- VFeF6 in R-3, -2% biaxial strain in the (0001) plane: GGA-PBEsol average DOS within approximately ±0.2 eV of the Fermi level 0.651 states/eV per atom, electron spin polarization in an energy window around E_F -100 %, maximum site-projected spin moment 3.764 μB, total energy per atom referenced to zero strain 0.838 meV/atom, average in-plane stress (tensile positive) -0.359 GPa
- AlB2-type NbB2 in P6/mmm, +0.8% biaxial strain in the (10-10) plane: HSE average DOS within approximately ±0.2 eV of the Fermi level 0.287 states/eV per atom, ⟨v_F⟩ 9.759 10⁵ m/s, total energy per atom referenced to zero strain 2.425 meV/atom, average in-plane stress (tensile positive) 5.272 GPa
- Pt4GaSn in P4/mmm: HSE (remark: doubtful) average DOS within approximately ±0.2 eV of the Fermi level 0.250 states/eV per atom
- FeV in Pm-3m, -2% biaxial strain in the (001) plane: r2SCAN+SOC (remark: doubtful) average DOS within approximately ±0.2 eV of the Fermi level 0.896 states/eV per atom, maximum site-projected spin moment 2.277 μB, magnitude of the largest atomic orbital magnetic moment 0.038 μB [measured: unstrained FeV (CsCl type, ordered, Pm-3m): ordered moment 1.14 μB (for Fe, approximate, derived from sublattice moments of 80% ordered sample)]
- Ba2AgCu in P4/mmm: MS1 average DOS within approximately ±0.2 eV of the Fermi level 0.942 states/eV per atom
- Ti4AgC2Sb in P-6m2: BLYP average DOS within approximately ±0.2 eV of the Fermi level 0.652 states/eV per atom
- ZrIrZnIn in F-43m, -1% uniaxial strain along [110]: MS-B86bl average DOS within approximately ±0.2 eV of the Fermi level 0.201 states/eV per atom, ⟨v_F⟩ 2.661 10⁵ m/s, total energy per atom referenced to zero strain 0.178 meV/atom, uniaxial stress (+ tensile, − compressive) -0.493 GPa
- WIr2Ni in P4/mmm: PBEsol+SOC average DOS within approximately ±0.2 eV of the Fermi level 0.999 states/eV per atom
- ordered Nb0.75Ta0.25Mo in P4/mmm: LDA average DOS within approximately ±0.2 eV of the Fermi level 0.565 states/eV per atom
- YCu3Ga2 in Cmmm, on the lattice of YCu3Al2: GGA-PBEsol average DOS within approximately ±0.2 eV of the Fermi level 0.359 states/eV per atom, free-carrier plasma energy averaged over all directions 5.730 eV, ⟨ρλ⟩ (orientational average) 11.32 10⁻¹⁶ Ω m²
- PtNi4Al5 in P4/mmm: LDA (VWN) average DOS within approximately ±0.2 eV of the Fermi level 0.401 states/eV per atom
- Cu2Ga2Al in P-3m1: GAM average DOS within approximately ±0.2 eV of the Fermi level 0.352 states/eV per atom
- NbAl in Cmmm: HSE average DOS within approximately ±0.2 eV of the Fermi level 0.324 states/eV per atom, ⟨v_F⟩ 6.560 10⁵ m/s
- Ag2Zn in I4/mmm, +1.2% biaxial strain in the (100) plane: M11-L average DOS within approximately ±0.2 eV of the Fermi level 0.289 states/eV per atom, ⟨v_F⟩ 11.31 10⁵ m/s
- Rh2Ru in Immm, on the lattice of Rh2Ni: LDA average DOS within approximately ±0.2 eV of the Fermi level 0.884 states/eV per atom, ⟨v_F⟩ 5.174 10⁵ m/s
- Ru6ZnSi in P4/mmm, on the lattice of Fe6ZnSi: PBEsol+SOC average DOS within approximately ±0.2 eV of the Fermi level 1.043 states/eV per atom
- ScPd2Sb in I4/mmm: LDA average DOS within approximately ±0.2 eV of the Fermi level 0.213 states/eV per atom, ⟨v_F⟩ 3.284 10⁵ m/s
- AuSn2In in P4/mmm: TPSS average DOS within approximately ±0.2 eV of the Fermi level 0.401 states/eV per atom
- half-Heusler MgPtSb in F-43m: r2SCAN+SOC average DOS within approximately ±0.2 eV of the Fermi level 0.376 states/eV per atom, ⟨v_F⟩ 8.209 10⁵ m/s
- HfCu2Al in P63/mmc: r2SCAN-L average DOS within approximately ±0.2 eV of the Fermi level 0.331 states/eV per atom
- SrFeRhP2 in I-4m2: r²SCAN average DOS within approximately ±0.2 eV of the Fermi level 0.357 states/eV per atom
- Ag2CuSiS4 in I-4: HSE12s average DOS within approximately ±0.2 eV of the Fermi level 0.730 states/eV per atom
- MoRu7 in Fmm2: WC average DOS within approximately ±0.2 eV of the Fermi level 0.783 states/eV per atom
- HfV3P2 in I4mm, +1.5% biaxial strain in the (110) plane: WC average DOS within approximately ±0.2 eV of the Fermi level 0.834 states/eV per atom, total energy per atom referenced to zero strain 8.761 meV/atom, average in-plane stress (tensile positive) 6.514 GPa
- IrPtGeSi in Pmn21: GGA-PBEsol average DOS within approximately ±0.2 eV of the Fermi level 0.142 states/eV per atom, Hill shear modulus 92.54 GPa, VRH Young's modulus 241.3 GPa, ν_VRH 0.304, speed of sound (longitudinal, polycrystalline) 4.940 km/s, polycrystalline shear wave velocity 2.623 km/s
- TiTa2Ge2Si4 in C222: HSE average DOS within approximately ±0.2 eV of the Fermi level 0.192 states/eV per atom
- LaScGa2 in P4/mmm, -0.5% uniaxial strain along [001]: r²SCAN average DOS within approximately ±0.2 eV of the Fermi level 0.561 states/eV per atom, ⟨v_F⟩ 4.104 10⁵ m/s, total energy per atom referenced to zero strain 0.212 meV/atom, uniaxial stress (+ tensile, − compressive) -0.448 GPa
- W2MoGeC4 in P3m1, +0.5% biaxial strain in the (11-20) plane: HSE03 average DOS within approximately ±0.2 eV of the Fermi level 0.374 states/eV per atom, total energy per atom referenced to zero strain 0.591 meV/atom, average in-plane stress (tensile positive) 1.782 GPa
- Mo2RuNi in I4/mmm: r²SCAN average DOS within approximately ±0.2 eV of the Fermi level 0.508 states/eV per atom, ⟨v_F⟩ 6.524 10⁵ m/s, free-carrier plasma energy averaged over all directions 6.837 eV, bare in-plane plasma frequency ω_p,ab 7.219 eV, intraband plasma energy for polarisation parallel to the c axis 6.001 eV, ⟨ρλ⟩ (orientational average) 7.795 10⁻¹⁶ Ω m²
- Lu3TlC in Pm-3m: LDA average DOS within approximately ±0.2 eV of the Fermi level 0.126 states/eV per atom
- Ta2MoNi in P4/mmm: HSE average DOS within approximately ±0.2 eV of the Fermi level 0.620 states/eV per atom, ⟨v_F⟩ 3.981 10⁵ m/s, Hill shear modulus 69.88 GPa, VRH Young's modulus 190.3 GPa, elastic tensor component C11 378.7 GPa, elastic tensor component C12 189.7 GPa
- Pd2AgGa in I4/mmm: HSE03+SOC average DOS within approximately ±0.2 eV of the Fermi level 0.216 states/eV per atom, ⟨v_F⟩ 11.56 10⁵ m/s